HSE06 (relaxed in HSE06) predicts that V_O defect in amorphous InGaZnO₄ (168-atom sample no. 8, Fermi level at the conduction band minimum, against ½O2) (remark: a learned potential made the glass; not checked against measurements; corrected for the glass's own relaxation) has a defect formation energy at the lowest-energy site, q = +2 of 2.21 eV.